Calculated properties

[r2SCAN] KMgRhH6 (space group F-43m): crystallographic density D_x = 3.057 g/cc, average distance from each atom to its closest neighbor = 1.852 Å, lattice parameter a = 7.208 Å, mean K-site bond distance (CN = 12) = 2.553 Å